First-principles data

| Formula | Symmetry | Functional | Shear modulus [GPa] | Modulus of elasticity [GPa] |
|---|---|---|---|---|
| Sr2Pb6La4V5S22 | P-1 | r2SCAN+rVV10 | 25 | 66 |